Simulation summary

Crystal & Symmetry & Case & Functional & Remark & Result \\
\hline
(100) beta-sodium aluminate surface & - & O-terminated, with NaAl beneath & r2SCAN & - & filled surface states above valence top 1.41 eV; empty surface states below conduction bottom 0.27 eV; tensile surface stress averaged over directions -0.4 N/m \\
BiIrS & P213 & (100) surface, ending in BiS over Ir & r2SCAN & - & filled surface states above valence top 0.26 eV; empty surface states below conduction bottom 0.27 eV; tensile surface stress averaged over directions 0.1 N/m \\
barium nickel vanadate (BaNi₂V₂O₈) & R3̄, no. 148 & (011̄5) surface, O-terminated, with 2 O beneath & r2SCAN+U & - & filled surface states above valence top 0.15 eV; empty surface states below conduction bottom 0.18 eV; tensile surface stress averaged over directions 0.3 N/m \\
cesium bis(fluorosulfonyl)imide (CsNS₂O₄F₂) & P2₁/c, no. 14 & (101̄) surface, O-terminated, with N beneath & r2SCAN & - & filled surface states above valence top 0.14 eV; tensile surface stress averaged over directions 0.1 N/m \\
(001) C₈H₁₂MgN₂O₈ surface & P2₁/c, no. 14 & terminated by half a layer of O, with H, 2 H, O, C, CHO, CH₂N, MgC₂O₂, CH₂N, CHO, C, O, 2 H, H, 2 O and H beneath & r2SCAN+rVV10 & - & filled surface states above valence top 0.63 eV; tensile surface stress averaged over directions 0.2 N/m \\
(110) AlCrMgO₄ spinel surface & Imma, no. 74 & terminated by half a layer of Mg, with AlCrO₄ beneath & r2SCAN+U & - & filled surface states above valence top 0.22 eV; empty surface states below conduction bottom 0.93 eV; tensile surface stress averaged over directions 1.4 N/m \\
(110) alpha-ferrous sulfate surface & Cmcm, no. 63 & O-terminated, with S and 2 O beneath & r2SCAN+U & - & filled surface states above valence top 0.13 eV; tensile surface stress averaged over directions 0.4 N/m \\
(103) Al₂MnTe₄ surface & I4̄2m, no. 121 & Te-terminated, with Al beneath & r2SCAN+rVV10 & - & filled surface states above valence top 0.12 eV; tensile surface stress averaged over directions 0.3 N/m \\
(110) zircon-type holmium orthovanadate surface & - & terminated by 2 O, with HoV beneath & r2SCAN & 4f levels left out & filled surface states above valence top 0.36 eV; tensile surface stress averaged over directions 1.7 N/m \\
Tl2PtCl6 & Fm-3m & (110) surface, ending in 2 Cl over Tl2PtCl2 & r2SCAN+rVV10 & - & filled surface states above valence top 0.14 eV; tensile surface stress averaged over directions 0.0 N/m \\
Rb2MoS4 & Pnma & (101) surface, ending in Rb over 2 S, S, Mo, Rb, RbS2 and S & r2SCAN+rVV10 & - & filled surface states above valence top 0.17 eV; tensile surface stress averaged over directions 0.0 N/m \\
(001) Gd₂O₁₁Ti₄ surface & C2/c, no. 15 & terminated by 2 O, with GdTiO beneath & r2SCAN & - & filled surface states above valence top 0.32 eV; tensile surface stress averaged over directions 2.0 N/m \\
(311) HgNd₂O₄ surface & C2/m, no. 12 & NdO-terminated, with O beneath & r2SCAN & 4f levels left out & filled surface states above valence top 0.26 eV; tensile surface stress averaged over directions 0.4 N/m \\
KY(SeO3)2 & Pnma & (101) surface, ending in O over 2 K & r2SCAN & - & filled surface states above valence top 0.28 eV; empty surface states below conduction bottom 0.24 eV; tensile surface stress averaged over directions 0.1 N/m \\
(001) O₃RhTb surface & Pnma, no. 62 & terminated by 2 O, with O beneath & r2SCAN & 4f levels left out & filled surface states above valence top 0.24 eV; empty surface states below conduction bottom 0.37 eV; tensile surface stress averaged over directions 1.0 N/m \\
CaCu2O4 & I41/a & (110) surface, ending in half a plane of Ca over O & r2SCAN & - & filled surface states above valence top 0.52 eV; empty surface states below conduction bottom 0.16 eV; tensile surface stress averaged over directions 1.5 N/m \\
(100) Ge₂N₂O surface & Cmc2₁, no. 36 & terminated by half a layer of O, with Ge beneath & r2SCAN & - & filled surface states above valence top 1.72 eV; empty surface states below conduction bottom 0.28 eV; tensile surface stress averaged over directions -1.4 N/m \\
(112̄0) AlFeLa₂O₆ surface & R3̄, no. 148 & O-terminated, with O and O beneath & r2SCAN+U & - & filled surface states above valence top 0.20 eV; tensile surface stress averaged over directions 1.5 N/m \\
Sr5CaTe6 & C2/m & (010) surface, ending in Sr2Te2 over SrCaTe2 & r2SCAN+rVV10 & - & filled surface states above valence top 0.39 eV; tensile surface stress averaged over directions 0.5 N/m \\
(010) C₂CuK₂O₆ surface & Fdd2, no. 43 & O-terminated, with O, half a layer of C and KO beneath & r2SCAN & - & filled surface states above valence top 0.34 eV; tensile surface stress averaged over directions 0.2 N/m \\
(101̄) C₁₆H₆O₈Zn₂ surface & C2/c, no. 15 & O-terminated, with CO and H beneath & r2SCAN+rVV10 & - & filled surface states above valence top 1.55 eV; tensile surface stress averaged over directions 0.3 N/m \\
(001) BaO₈V₃ surface & P2₁/m, no. 11 & O-terminated, with Ba beneath & r2SCAN+U & - & filled surface states above valence top 0.14 eV; tensile surface stress averaged over directions 0.0 N/m \\
(011̄5) B₆Ba₂MnO₁₂ surface & R3̄, no. 148 & O-terminated, with O, O and B beneath & r2SCAN+U & - & filled surface states above valence top 0.67 eV; empty surface states below conduction bottom 0.24 eV; tensile surface stress averaged over directions 0.4 N/m \\
SrSe2O5 & P-1 & (010) surface, ending in O over O and O & r2SCAN & - & filled surface states above valence top 0.27 eV; tensile surface stress averaged over directions 0.4 N/m \\